{"formula": "orthorhombic In1 Mg2 N4 Sb1", "sg": "Pmn2_1", "xc": "r2SCAN+rVV10", "modulus of elasticity in shear [GPa]": 64, "Young's modulus E [GPa]": 165}
{"formula": "rhombohedral Ag4 Ca3", "sg": "R-3", "xc": "r2SCAN", "modulus of elasticity in shear [GPa]": 16, "Young's modulus E [GPa]": 42}
{"formula": "alpha-MnAs", "sg": "P63/mmc", "xc": "r2SCAN", "modulus of elasticity in shear [GPa]": 45, "Young's modulus E [GPa]": 110}
{"formula": "monoclinic Ga3 Ir1 Y2", "sg": "Cm", "xc": "r2SCAN", "modulus of elasticity in shear [GPa]": 46, "Young's modulus E [GPa]": 119}
{"formula": "orthorhombic In1 N2 Y1", "sg": "Pmma", "xc": "r2SCAN", "modulus of elasticity in shear [GPa]": 50, "Young's modulus E [GPa]": 134}
{"formula": "PaPb3", "sg": "Pm-3m", "xc": "PBEsol", "modulus of elasticity in shear [GPa]": 29, "Young's modulus E [GPa]": 77}
{"formula": "Ba5AlI4", "sg": "I4/m", "xc": "r2SCAN", "modulus of elasticity in shear [GPa]": 9, "Young's modulus E [GPa]": 24}
{"formula": "tetragonal Bi1 Ti2", "sg": "I4/mmm", "xc": "r2SCAN+rVV10", "modulus of elasticity in shear [GPa]": 35, "Young's modulus E [GPa]": 92}
{"formula": "cubic Gd1 Pd3", "sg": "Pm-3m", "xc": "r2SCAN", "modulus of elasticity in shear [GPa]": 57, "Young's modulus E [GPa]": 150}
{"formula": "tetragonal Mg1 O4 Pt1 Zn1", "sg": "P4_122", "xc": "r2SCAN", "modulus of elasticity in shear [GPa]": 66, "Young's modulus E [GPa]": 176}
{"formula": "cubic O12 Sb5 Tm3", "sg": "I-43m", "xc": "r2SCAN", "modulus of elasticity in shear [GPa]": 49, "Young's modulus E [GPa]": 122}
{"formula": "orthorhombic O4 Sn2 Ti1", "sg": "Pbam", "case": "spin polarization neglected", "xc": "r2SCAN+rVV10", "modulus of elasticity in shear [GPa]": 23.9, "Young's modulus E [GPa]": 64.2}